Se₂V in P3̄m1, freestanding sheet, 4 layers / LDA (remark: not the ground state) / electronic DOS in a window of about ±0.2 eV centered on the Fermi energy 0.770 states/eV per atom / highest spin moment of any atom 0.002 Bohr magnetons
MgCuAl2 in Cmcm, (001) surface, 7.1 Å film / PBE / electronic DOS in a window of about ±0.2 eV centered on the Fermi energy 0.499 states/eV per atom
FeSb₂(001) slab in Pnnm, 7.8 Å film / r²SCAN (remark: doubtful) / electronic DOS in a window of about ±0.2 eV centered on the Fermi energy 0.687 states/eV per atom
B2 AlIr(110) slab, 10.6 Å film / PBE / electronic DOS in a window of about ±0.2 eV centered on the Fermi energy 0.356 states/eV per atom
PtPd5Si3 in Amm2, (010) surface, 22.2 Å film / r²SCAN / electronic DOS in a window of about ±0.2 eV centered on the Fermi energy 0.200 states/eV per atom
Al₆TiW(010) slab in C2/m, 9.5 Å film / PW91 / electronic DOS in a window of about ±0.2 eV centered on the Fermi energy 0.527 states/eV per atom
In₂Na in P6/mmm / r²SCAN / electronic DOS in a window of about ±0.2 eV centered on the Fermi energy 0.417 states/eV per atom / average vF 9.176 10⁵ m/s
PtSi₂Ti(010) slab in Pmn2₁, 16.4 Å film / PBE / electronic DOS in a window of about ±0.2 eV centered on the Fermi energy 0.499 states/eV per atom